Simulation summary

- SbInNi2O6 in No. 146, +3% biaxial strain in the (0001) plane, other dimensions held: SevenNet-l3i5 (machine-learned potential) E_strain 23.65 meV per atom, average in-plane stress (σxx + σyy)/2 (tensile > 0) 10.39 GPa
- SrCeO3 in No. 156, -3% biaxial strain in the (0001) plane, other dimensions held: PBEsol+U E_strain 30.25 meV per atom, average in-plane stress (σxx + σyy)/2 (tensile > 0) -11.53 GPa
- brookite (TiO2), +3.6% shear strain between [010] and [001]: SevenNet-l3i5+D3(BJ) (machine-learned potential) E_strain 3.061 meV per atom, shearing stress 2.516 GPa
- Ga2BAs3 in No. 156, +1% biaxial strain in the (0001) plane: PBEsol E_strain 2.180 meV per atom, average in-plane stress (σxx + σyy)/2 (tensile > 0) 1.732 GPa
- GeSi3 in No. 160, +4.5% biaxial strain in the (0001) plane: Tersoff (force field) E_strain 50.20 meV per atom, average in-plane stress (σxx + σyy)/2 (tensile > 0) 8.095 GPa
- SnGe3 in No. 156, +2.4% uniaxial strain along [0001], other dimensions held: LDA E_strain 5.829 meV per atom, σ (uniaxial, tension positive) 2.984 GPa
- Se in P3121, -1% biaxial strain in the (0001) plane: PET-MAD-S 1.6+D3(BJ) (machine-learned potential) (remark: doubtful: it relaxed to a cell whose proportions differ from the given one's by over 8%) E_strain 0.299 meV per atom, average in-plane stress (σxx + σyy)/2 (tensile > 0) -0.182 GPa
- K2BaMgP2O8 in P-3m1, -0.5% biaxial strain in the (0001) plane: PBEsol E_strain 0.592 meV per atom, average in-plane stress (σxx + σyy)/2 (tensile > 0) -1.090 GPa
- Mg2Ti3O8 in No. 186, +1.5% uniaxial strain along [0001]: SevenNet-l3i5 (machine-learned potential) E_strain 1.050 meV per atom, σ (uniaxial, tension positive) 2.014 GPa
- MgCdZnO3 in Cm, +3% biaxial strain in the (001) plane, other dimensions held: PBE (remark: doubtful) E_strain 16.14 meV per atom
- CoCuAl5 in Cm, +0.5% biaxial strain in the (010) plane: EAM (force field) E_strain 0.367 meV per atom, average in-plane stress (σxx + σyy)/2 (tensile > 0) 0.772 GPa
- CdHgTe2 in No. 26, +3.6% uniaxial strain along [100], other dimensions held: PET-OMAD-S (machine-learned potential) E_strain 7.519 meV per atom, σ (uniaxial, tension positive) 1.923 GPa
- Mo2Ag2Cu in No. 107, +2.25% shear strain between [100] and [001]: EAM (force field) (remark: doubtful: it relaxed to a cell whose proportions differ from the given one's by over 8%) E_strain 1.572 meV per atom, shearing stress 1.357 GPa
- WS2, sheet, +1.6% biaxial strain in its plane: PBE E_strain 7.693 meV per atom, average in-plane stress (tensile positive) 2.658 N/m
- Cs2AgSbI6 in P4/mmm, +1.2% biaxial strain in the (100) plane: WC (remark: doubtful) E_strain 1.497 meV per atom
- SnGeSi in No. 8, +2.4% biaxial strain in the (100) plane, other dimensions held: PET-OMat-S (machine-learned potential) E_strain 11.16 meV per atom, average in-plane stress (σxx + σyy)/2 (tensile > 0) 2.697 GPa
- ZrO2 in P42/nmc, -3.6% biaxial strain in the (001) plane: PBE E_strain 52.77 meV per atom, average in-plane stress (σxx + σyy)/2 (tensile > 0) -21.23 GPa
- cubic CaF2, +1.5% uniaxial strain along [110], other dimensions held: PBE+D3(BJ) E_strain 0.833 meV per atom, σ (uniaxial, tension positive) 1.905 GPa
- Mg4GeSiO8 in No. 156, +2.25% biaxial strain in the (10-10) plane, other dimensions held: rigid-ion Morse (force field) E_strain 9.467 meV per atom, average in-plane stress (σxx + σyy)/2 (tensile > 0) 5.705 GPa
- cubic double perovskite Ba2YNbO6, +1% biaxial strain in the (111) plane: LAK E_strain 2.365 meV per atom, average in-plane stress (σxx + σyy)/2 (tensile > 0) 2.539 GPa
- BaCaTi2O6 in No. 44, -1% biaxial strain in the (001) plane: MACE-MPA-0+D3(BJ) (machine-learned potential) E_strain 2.792 meV per atom, average in-plane stress (σxx + σyy)/2 (tensile > 0) -3.718 GPa
- AuAlAsI in No. 160, +0.8% biaxial strain in the (0001) plane: PET-MAD-S 1.6 (machine-learned potential) E_strain 1.069 meV per atom, average in-plane stress (σxx + σyy)/2 (tensile > 0) 0.768 GPa
- Cs4Au6S5 in P31m, +1.5% biaxial strain in the (0001) plane: PET-MAD-S 1.6+D3(BJ) (machine-learned potential) E_strain 0.872 meV per atom, average in-plane stress (σxx + σyy)/2 (tensile > 0) 0.287 GPa
- Na3LiZn2S4 in No. 44, +2.4% uniaxial strain along [100]: PBEsol E_strain 2.631 meV per atom, σ (uniaxial, tension positive) 1.844 GPa